r2SCAN meta-GGA run on SrCaO2 (space group R-3m) finished: lattice parameter a = 3.526 Å, cell length c = 17.33 Å, density ρ = 4.264 g cm⁻³, mean NN distance = 2.473 Å